MnPd2 (Immm) by TPSS (remark: not the ground state; doubtful: it includes the strain energy of another functional's geometry) => E_f -0.19 eV/atom
InZn2PdSr (Imm2) by r2SCAN+SOC => E_f -0.45 eV/atom